Calculated properties

rMS-RPBEl run on Si5Ge6C (Pm), at a pressure of 3 GPa finished: density of states within about 0.4 eV of the Fermi level = 0.057 states/eV per atom
PBEsol run on GdCo5 (P6/mmm) (remark: not the ground state) finished: density of states within about 0.2 eV of the Fermi level = 1.628 states/eV per atom, spin polarisation near the Fermi level = -74.44 %, largest spin moment on one atom = 6.648 μB
r2SCAN+rVV10 run on BaB2O3F2 (P31m) finished: formation energy = -3.27 eV per atom
PET-OMat-S (machine-learned potential) run on CoPd (Pmma), at a pressure of 20 GPa finished: bulk modulus = 368 GPa